We ran optB88-vdW on Ru substituting for Lu in M-type LuTaO4 in C2/c (1 in 4) (remark: doubtful: it includes the strain energy of another functional's geometry) and found that its substitution energy is 9.62 eV.

We ran DFT (LDA) on the (010) surface of CsPbAs in R3m (19.6 Å film) (remark: doubtful: it includes the strain energy of another functional's geometry) and found that its surface energy is 0.42 J/m2.

We ran DFT-PBEsol on the (001) Au1 Hf2 Pt1 surface in P2_1/m, no. 11 (12.6 Å thin film) and found that its work function is 3.28 eV.

We ran rVV10 on a free-standing 2D crystal of Se2 Te1 in R-3m, no. 166 (5-layer slab) and found that its electron affinity is 5.60 eV.